DFT results

| formula | space group | system | method | remark | result |
|---|---|---|---|---|---|
| Br in place of one Al atom 4.0 Å below the Al-terminated Al3Ta(110) surface | - | - | BEEF-vdW on rescaled rev-vdW-DF2 geometries | the same calculation in rev-vdW-DF2 missed its lab check on pure metals | substitution energy of Br for Al (Br referenced to gas-phase HBr minus ½ H₂, Al to solid Al) 4.25 eV |
| Mo(PF₃)₂ on Si-terminated tetragonal MoSi₂(112) | - | - | rev-vdW-DF2 | this method missed its lab check | formation energy (reference phases: Mo(s), HF(g), PH₃(g), H₂(g)) -5.40 eV |
| amorphous SiCN:H dielectric whose H atomic fraction is 39% (represented by Si₃₆N₂₂C₂₈H₅₄) | - | reaction Si-N + CH3OH → Si-OCH3 + H-N of one molecule with one Si-N bond, for cleavage of one 1.79 Å bond chosen for its low final-state energy, with attack on Si bound to 4 N and the leaving N bridging 3 Si at 112° and 127° to the cleaved bond | transition-state theory on r²SCAN+rVV10 | not checked against measurements; the glass is a bond-switching model; may be several orders of magnitude too high; no tunnelling or back reaction | log₁₀ k (k in s⁻¹, from the reactant complex, 25 °C) -52.2; log10 of the reaction rate per bond in s⁻¹ at 25 °C, in equilibrium with the gas at 1 bar -52.3 |
| α-gallium(III) nitride | - | interstitial F atom next to an interstitial F atom (Fᵢ–Fᵢ), charge -1, spin 1/2, about Cs symmetry, nucleus: F with 1 Ga at 1.92 Å, part of the defect, 2.28 Å from the atom with the most spin, mean of 2 alike | HSE06 hybrid DFT | in a test radical the isotropic part was over 25% off the all-electron value | isotropic ¹⁹F hyperfine coupling constant 144 MHz; anisotropic hf coupling A_aniso of ¹⁹F (A∥ = A_iso + 2A_aniso) 70.1 MHz |
| the first transition state in the aqueous cleavage of the Si-O bond of Si(C3H7)(OH)2-OSiH3 (a cluster model of a low-k film or a silane's monolayer) by HF | - | 3 further explicit waters, etchant at 1 mol/L, associative path; at this point: Si-F forms and H transfer | B3LYP-D4/C-PCM | - | silicon–oxygen separation along the bond to the leaving group 1.704 Å; imaginary frequency magnitude 154 cm^-1; internuclear distance of the nascent Si–F bond 2.140 Å; ∠(incoming group···central atom–leaving group) 173 deg |
| the gas-phase addition Mo((CH3)3CN)2(N(CH3)2)2 + H2 → MoH((CH3)3CNH)((CH3)3CN)(N(CH3)2)2 | - | - | ωB97X-D3(BJ) | - | activation entropy at 298 K and 1 bar relative to the separated reactants on the singlet surface -143.6 J/(mol K); ΔE_ZPE (singlet TS minus separated reactants) 12.9 kJ mol⁻¹ |
| a-InGaZnO₄ model prepared by cooling at 270 K/ps | - | O atom (bonded to 3 In and 1 Zn; 2.63 Å from the defect) at an O vacancy holding one H (charge -1; as H on metal; the missing O was bonded to 1 In, 1 Ga and 1 Zn; nearest metals Zn at 1.6 Å, In at 2.0 Å, Ga at 2.5 Å, Zn at 3.1 Å and Zn at 3.5 Å) | r2SCAN meta-GGA | not checked against measurements; a learned potential made the glass; it may ionize in a larger cell; metals trap two of the electrons, and in HSE06 such forms are almost never as stable as charge +1; includes a lasting rearrangement of the glass; without the cell's charged background, about 0.2 eV higher per unit of positive charge; with the core hole its sign may differ | O 1s XPS binding energy shift (initial-state approximation) referenced to the mean of all O sites in the defect-free film -0.24 eV; ΔE_B(O 1s, initial state) with respect to the same site in the defect-free cell 0.28 eV |
| amorphous In-Ga oxide (In:Ga = 3:1) | - | O atom (bonded to 3 In and 1 Ga; 3.76 Å from the defect) at an O vacancy (charge +2; the missing O was bonded to 3 In; nearest metals In at 2.2 Å, In at 2.3 Å, In at 2.3 Å, In at 3.6 Å and In at 3.6 Å) | HSE06 on r²SCAN geometries | such values missed their lab check; a learned potential made the glass | electric quadrupole coupling constant C_Q of the O-17 nucleus 2.55 MHz |
| gas-phase reaction SiMe4 + H2O → SiMe3(OH) + CH4 | - | - | PBE0-D3(BJ) | not checked against measurements; the barrier from the reactants' complex may be much higher | ΔH^‡ at 298 K for one step, referenced to isolated reactants 190.2 kJ mol⁻¹; activation entropy at 298 K and 1 bar for a single step, relative to separated reactants -136 J/(mol K) |
| bare Cu(100) | - | reaction HfCl4 → HfCl3* + Cl* at a full inhibitor layer of aniline (bound by aniline → C6H6N* + ½ H2; 3.9 per nm²), 1.01 nm² cell, gas at 10 Pa | transition-state theory on optB88-vdW//r²SCAN+rVV10 | not checked against measurements; the inhibitors move aside, over an unknown barrier; the top may be a constrained point on the way into the layer; with estimated vibrations | Arrhenius activation energy for reaction from the adsorbed state (250 °C) 0.90 eV; base-10 logarithm of the unimolecular rate constant from the adsorbed state in s⁻¹ at 250 °C 4.2; lg(k_rev/s⁻¹), T = 250 °C 4.7; log10 of the one-way (forward) rate per site in s⁻¹ at 250 °C, with no reverse reaction -2.0 |
| gas-phase silylation reaction IrCl(CO)₃ + Si₂H₆ → Ir(SiH₃)(CO)₃ + SiH₃Cl | - | - | PBE0-D3(BJ) on a saddle from the learned potential OrbMol-v2 | not checked against measurements; DFT didn't confirm this saddle | electronic energy of the singlet transition state relative to the separated reactants 38.2 kJ mol⁻¹ |
| a-HfO₂ (6.7 OH/nm²) | - | bis(ethylcyclopentadienyl)ruthenium adsorbed on a full inhibitor layer of aniline (bound by aniline + OH* → C6H6N* + H2O; 4.2 per nm²), less one molecule per cell,, 1.19 nm² supercell | transition-state theory on optB88-vdW//r²SCAN+rVV10 | not checked against measurements; one patch of a glass that a learned potential made; with estimated vibrations | Arrhenius activation energy for molecular desorption (250 °C) 0.88 eV; log10 k_des (k_des in s⁻¹) for desorption of the intact molecule at 150 °C 7.7; log10 k_des (k_des in s⁻¹) for desorption of the intact molecule at 250 °C 9.8; log10 k_des (k_des in s⁻¹) for desorption of the intact molecule at 350 °C 11.1 |
| N vacancy near the SiO₂/Si₃N₄ interface | - | interface 2, depth 1.1 Å into a-Si₃N₄, 3 silicon neighbors | HSE06 hybrid DFT | one site in one model; the defect moves or rebonds away from this site; this method missed its lab check | A_iso(29Si) of the atom with the highest spin population, q = 0 -694.6 MHz |
| α-AlF3(11-20) | - | ligand transfer F* + TiCl4 → Cl* + TiFCl3, which hands Cl to a top Al atom (originally bonded to 5 F), 1.39 nm² cell | r²SCAN+rVV10 | - | q_TS(Al) of the reacting atom (Bader) 2.63 e; q_TS(F) of the reacting atom (Bader) -0.81 e; q_TS(Ti) of the reacting atom (Bader) 2.17 e; q_TS(Cl) of the reacting atom (Bader) -0.73 e |
| Ru(acac)3(ad) → Ru(acac)2(ad) + acac(ad) at the ruthenium (0001) surface | - | acac: acetylacetonate | rev-vdW-DF2 | DFT didn't follow the whole path | stretched Ru-O bond length in the TS geometry (bond breaking) 2.08 Å; absolute value of the transition-state imaginary frequency, frozen slab 42 cm^-1; net adsorbate charge at the transition state from Bader analysis -1.25 e; ZPE(TS) − ZPE(reactant state) 0.01 eV |
| O site occupied by F in a stack of amorphous SiO₂ between two Ru(0001) contacts with an extra 1.1 O per nm² | - | in amorphous SiO₂, 4.6 Å from the outermost electrode layer at interface 1, site with 2 Si nearest neighbours, areal density 10.5×10¹³ cm⁻² | LAK | one site in one model; includes a wider rearrangement of the stack; not checked against measurements | formation energy at the metal gate Fermi level, chemical potentials from F₂ and O₂ molecules 1.96 eV |
| wurtzite-type Al₀.₇₅Sc₀.₂₅N with calcium substituted on 8.33% and hafnium on 8.33% of the cation sites | - | zero external stress, random alloy modelled by one Al₂₈Sc₁₂Hf₄Ca₄N₄₈ SQS | DFT-LDA | - | static relative permittivity ε_r normal to c at constant strain 10.25; κ_33 (static, fixed strain) 15.39 |
| gas-phase dissociation MoCp(allyl)(CO)2⁻ (rearranged) → MoCp(allyl)(CO)⁻ + CO | - | - | ωB97M-V//ωB97X-D3(BJ) | not checked against measurements | energy of dissociation at 0 K 0.90 eV |
| Y-substituted wurtzite Al₀.₇₅Sc₀.₂₅N (2.08% cation-site substitution) | - | zero stress, one Al₃₅Sc₁₂YN₄₈ special quasirandom structure (SQS), single-domain | r2SCAN meta-GGA | not checked against measurements | piezoelectric tensor element e33 2.16 C m⁻²; piezoelectric tensor element e31 -0.68 C m⁻²; piezoelectric tensor element e15 -0.28 C m⁻²; e31,f piezoelectric coefficient of a substrate-clamped film -1.79 C m⁻² |
| bare (001) surface of C54-TiSi₂ | - | Cl atom (in Cl3Si; bonded to Si, and to Ti of the surface; one of 2 alike) of reacted SiCl4 (split into Cl3Si (on Si and Ti) and Cl (on Ti)), coverage = 0.64/nm2 | RPBE ΔSCF on r²SCAN+rVV10 geometries | not checked against measurements; the thin slab distorts; the surface is metastable, as it has a lower form; other products may be lower | Cl 2p3/2 CLS vs. Si-bonded Cl in gas-phase SiCl₄ (WF of the adsorbate-free surface added) -2.86 eV |
| first-order saddle point on the gas-phase protolysis pathway from WF₆ + HCl to WClF₅ + HF | - | singlet PES | ωB97X-D3(BJ) | - | distance between the H and F atoms of the bond being made 1.22 Å; Mayer bond order of the forming H-F bond 0.35 |
| a-SiO₂ (4.1 OH/nm²) | - | reaction MoOF4 → MoOF3* + F* at a full inhibitor layer of bis(dimethylamino)dimethylsilane (bound by SiMe2(NMe2)2 + H* → SiC4H12N* + C2H7N; 2.1 per nm²), 1.45 nm² supercell | optB88-vdW//r²SCAN+rVV10 | not checked against measurements; from a constrained structure, not a true saddle; one patch of a glass that a learned potential made; the slab has a lower form | transition-state energy relative to the separated reactants 0.59 eV; E_TS − E_IS, with the adsorbed state as initial state (IS) 1.65 eV; ΔE_TS, inhibited minus uninhibited surface, each at its best site 0.83 eV |
| lanthanum-doped HfO₂ in the polar Pca2_1 phase, La on 6.25% of cation sites with compensating V_O on 1.56% of O sites | - | (001) film with ε_xx = ε_yy = -2% in the film plane, one quasirandom Hf₃₀La₂O₆₃ supercell, monodomain, index 1 for the long axis, index 3 for the polarization direction relative to fluorite | r2SCAN meta-GGA | not checked against measurements | piezoelectric tensor element e33 -0.73 C m⁻²; piezoelectric tensor element e31 -1.10 C m⁻²; piezoelectric tensor element e32 -1.54 C m⁻²; piezoelectric tensor element e15 -0.10 C m⁻²; piezoelectric tensor element e24 0.73 C m⁻² |
| Heusler Ni₂ZrAl | - | - | RPBE + Boltzmann transport | the same calculation in r2SCAN missed its lab check; the lattice has imaginary phonons at 295 K in one or more functionals; the mean free path is too short for Boltzmann transport to be reliable | phonon-limited electrical resistivity at 295 K 59.3 μΩ cm; phonon-limited electrical resistivity at 373 K 74.4 μΩ cm; phonon-limited electrical resistivity at 673 K 124 μΩ cm |
| reaction Ni(iPr-amd)2(g) + 2 SiH3CH3(g) → NiSi2(s) + 2 CH3CH(CH3)NC(CH3)NC(CH3)CH3(g) + 3 H2(g) + 2 CH4(g) | - | iPr-amd: N,N'-diisopropylacetamidinate | optB88-vdW//rev-vdW-DF2 | this method missed its lab check, putting depositions too far uphill | reaction energy from total electronic energies -0.72 eV; reaction Gibbs energy at 200 °C with all gaseous species at partial pressures of 1 bar -3.59 eV; reaction Gibbs energy at 300 °C with all gaseous species at partial pressures of 1 bar -4.12 eV; reaction Gibbs energy at 400 °C with all gaseous species at partial pressures of 1 bar -4.65 eV |
| isolated Mo adatom on two pseudomorphic Ta layers grown on Mo(110) | - | - | r²SCAN+rVV10 | this method missed its lab check on metal adatoms; the added element's arrangement is assumed | atomic adsorption energy with respect to the isolated atom (negative means binding) -4.404 eV |
| CuAu-ordered GaAlAs₂ | P-4m2, tetragonal | Sn substituting for Ga (Sn_Ga), ordered alloy | DD-RSH-CAM | not converged with the cell's size; a lower state may be missing; a charge may not be stable; this method missed its lab check | (0/+) defect level above the top of the valence band 1.92 eV; (0/+) defect level below the bottom of the conduction band 0.12 eV; (-/0) defect level above the top of the valence band 2.00 eV; (-/0) defect level below the bottom of the conduction band 0.03 eV |
| hexagonal intermetallic Al₅W | P6₃22, hexagonal | missing Al atom (v_Al), one of 6 equivalent sites of symmetry .2. per conventional cell | PBEsol + dilute-defect thermodynamics with r²SCAN vibrations | the same calculation in r2SCAN missed its lab check on diffusion in compounds | lg c_d at thermal equilibrium, 400 °C, stoichiometric material, c_d per lattice site -9.9; log10 of the equilibrium defect concentration per lattice site at 400 °C with 0.2 at.% excess Al -11.2; log10 of the equilibrium defect concentration per lattice site at 400 °C with 0.2 at.% excess W -8.6 |
| α-Al2O3 | R-3c | N on O's site next to N on O's site, charge +2, C1 symmetry, local vibrational mode: the only one, mainly a stretch of N-N | r2SCAN meta-GGA | - | proportion of the vibrational mode's kinetic energy carried by the other atom of the defect's N pair 0.50; fractional contribution of one of the defect's two nitrogen atoms to the kinetic energy of the mode 0.50; vibration angle from the c-axis for the other defect N atom 36 deg |
| La- and Ta-codoped o-ZrO₂ (Pca2₁), La at 3.12% and Ta at 3.12% of the cation sublattice | - | zero stress, single Zr₃₀LaTaO₆₄ SQS, homogeneous polarization switching via Pbcm, O ions crossing the cation planes | DFT (PBEsol) | not checked against measurements | polarization switching barrier 130.7 meV per formula unit; energy of the polarization-reversed state with respect to the starting state, for a fixed dopant arrangement 0.0 meV per formula unit; half the switched polarization along c 66.8 μC/cm2 |
| amorphous Si₃N₄ with 4.3×10¹⁴ cm⁻² NH₂ and 4.3×10¹⁴ cm⁻² NH | - | reaction [C2H3O2]* + Ru(cymene)(chd) → [C2H3O2]Ru(cymene)* + chd (Ru(cymene)(chd) = (1,3-cyclohexadiene)(p-cymene)ruthenium) at a full inhibitor layer of acetic acid (bound by AcOH + NH2* → C2H3O2* + NH3; 4.3 per nm²), 10 Pa gas pressure, 1.16 nm² cell | transition-state theory on r²SCAN+rVV10 | not checked against measurements; from a constrained structure, not a true saddle; its edge-sharing tetrahedra may be unusually reactive; one patch of a glass that a learned potential made; the slab has a lower form; the true top may be higher; with estimated vibrations | Arrhenius activation energy for reaction from the adsorbed state (250 °C) 3.49 eV; log10(A / s⁻¹) for the reaction from the adsorbed state at 250 °C 14.2; base-10 logarithm of the unimolecular rate constant from the adsorbed state in s⁻¹ at 250 °C -19.4; log10 of the reactive uptake coefficient at 250 °C -30.3 |
| amorphous 1:1:2 indium-gallium-zinc oxide | - | O atom (neighbours Ga at 1.89 Å (which has 4 O), Zn at 2.01 Å (5 O), Zn at 2.12 Å (5 O), In at 2.27 Å (6 O); 2.49 Å from the defect) at interstitial H (charge 0; as H on metal; nearest metals Zn at 1.7 Å, Zn at 2.3 Å, In at 2.7 Å, Ga at 2.7 Å and Zn at 3.0 Å) | HSE06 on r²SCAN geometries | a learned potential made the glass; this form is never the stable one in HSE06 | integrated s spin density within the atom's PAW sphere 0.004 electrons; α minus β p-electron population in the atom's PAW sphere 0.067 electrons |